## gas-phase dissociation WF5(NEtMe)⁺ → WF5 + NEtMe⁺ (rearranged)
ωB97M-V//ωB97X-D3(BJ) results
remark: not checked against measurements; the ion is at best metastable
dissociation energy at 0 K: -0.90 eV

## removal of one neutral chlorine atom from gaseous HfCl(NH2)2⁻ to leave Hf(NH2)2⁻
ωB97M-V//ωB97X-D3(BJ) results
remark: not checked against measurements
dissociation energy at 0 K: 5.66 eV

## AlCl3(OH2)⁺ → AlCl3⁺ + H2O (gas phase)
ωB97M-V//ωB97X-D3(BJ) results
remark: not checked against measurements
dissociation energy at 0 K: 2.12 eV

## reaction ReI⁺(g) → Re(g) + I⁺(g)
ωB97M-V//ωB97X-D3(BJ) results
remark: not checked against measurements; includes a large, rough spin-orbit shift
dissociation energy at 0 K: 4.53 eV

## gas-phase bond cleavage in RuH(CO)2⁻ yielding Ru(CO)2 + H⁻
ωB97M-V//ωB97X-D3(BJ) results
remark: not checked against measurements; unsure, as CCSD(T) disagrees
dissociation energy at 0 K: 3.57 eV

## gas-phase Ir⁻ loss from Ir(OH)⁻ with OH as the neutral fragment
ωB97M-V//ωB97X-D3(BJ) results
remark: not checked against measurements; a ground state's spin is unsure
dissociation energy at 0 K: 3.13 eV

## gas-phase dissociation ZrCp(NH2)2⁺ → Zr(NH2)2 + Cp⁺
ωB97M-V//ωB97X-D3(BJ) results
remark: not checked against measurements; a ground state's spin is unsure; spin-contaminated
dissociation energy at 0 K: 7.32 eV

## gas-phase dissociation Sn(NHMe)(NEtMe)⁻ → Sn(NEtMe)⁻ + NHMe
ωB97M-V//ωB97X-D3(BJ) results
remark: not checked against measurements
dissociation energy at 0 K: 2.53 eV

## reaction OsBr⁺(g) → Os(g) + Br⁺(g)
ωB97M-V//ωB97X-D3(BJ) results
remark: not checked against measurements; includes a large, rough spin-orbit shift
dissociation energy at 0 K: 6.13 eV

## gas-phase dissociation InCl2(NMe2)⁻ → InCl2 + NMe2⁻
ωB97M-V//ωB97X-D3(BJ) results
remark: not checked against measurements
dissociation energy at 0 K: 3.72 eV

## the gas-phase dissociation GaMe(tBu)⁻ → GaMe + tBu⁻
ωB97M-V//ωB97X-D3(BJ) results
remark: not checked against measurements
dissociation energy at 0 K: 2.16 eV

## formation of the Cl⁺ fragment ion from gaseous AsClBr⁺ by neutral loss of AsBr
ωB97M-V//ωB97X-D3(BJ) results
remark: not checked against measurements
dissociation energy at 0 K: 7.62 eV

## fragmentation of gaseous BrF⁺ to Br⁺ and neutral F
ωB97M-V//ωB97X-D3(BJ) results
remark: not checked against measurements
dissociation energy at 0 K: 2.61 eV

## gas-phase dissociation Nb(vinyl)Cl4⁺ (rearranged) → NbCl4 + C2H3⁺
ωB97M-V//ωB97X-D3(BJ) results
remark: not checked against measurements; far from the other functionals
dissociation energy at 0 K: 1.98 eV

## formation of the Cl⁺ fragment ion from gaseous WF3Cl⁺ by neutral loss of WF3
ωB97M-V//ωB97X-D3(BJ) results
remark: not checked against measurements; a ground state's spin is unsure
dissociation energy at 0 K: 8.25 eV

## fragmentation of gaseous RuBr⁺ to Ru⁺ and neutral Br
ωB97M-V//ωB97X-D3(BJ) results
remark: not checked against measurements; includes a large, rough spin-orbit shift; an atom's spin-orbit lowering may be too small
dissociation energy at 0 K: 2.04 eV

## gas-phase bond cleavage in TaO(NH2)⁻ yielding Ta(NH2) + O⁻
ωB97M-V//ωB97X-D3(BJ) results
remark: not checked against measurements
dissociation energy at 0 K: 7.40 eV

## NiCl2(NH3)⁺ → NiCl2⁺ + NH3 (gas phase)
ωB97M-V//ωB97X-D3(BJ) results
remark: not checked against measurements; a ground state's spin is unsure; spin-contaminated
dissociation energy at 0 K: 2.69 eV

## the gas-phase dissociation ReOF2⁺ → ReOF + F⁺
ωB97M-V//ωB97X-D3(BJ) results
remark: not checked against measurements; a ground state's spin is unsure
dissociation energy at 0 K: 13.17 eV

## MoF5(NCO)⁻(g) → MoF5⁻(g) + NCO(g)
ωB97M-V//ωB97X-D3(BJ) results
remark: not checked against measurements; far from the other functionals; a structure keeps a stray imaginary mode
dissociation energy at 0 K: 3.28 eV

## gas-phase dissociation isoprene⁺ → CH3CCH2 + C2H3⁺, parent molecule: 2-methyl-1,3-butadiene
ωB97M-V//ωB97X-D3(BJ) results
remark: not checked against measurements
dissociation energy at 0 K: 4.68 eV

## gas-phase dissociation SiEt2Cl⁻ → SiEtCl⁻ + C2H5
ωB97M-V//ωB97X-D3(BJ) results
remark: not checked against measurements
dissociation energy at 0 K: 3.01 eV

## Co(CO)2⁻(g) → Co(CO)⁻(g) + CO(g)
ωB97M-V//ωB97X-D3(BJ) results
remark: not checked against measurements; the double hybrid and the other functionals disagree; a ground state's spin is unsure; spin-contaminated
dissociation energy at 0 K: 1.67 eV

## removal of one neutral chlorine atom from gaseous SnCl2(NH2)⁻ to leave SnCl(NH2)⁻
ωB97M-V//ωB97X-D3(BJ) results
remark: not checked against measurements
dissociation energy at 0 K: 4.50 eV